compound, symmetry, functional, DOS near EF (about ±0.4 eV) [states/eV per atom]
monoclinic Au2CuSn3, #12, SCAN, 0.350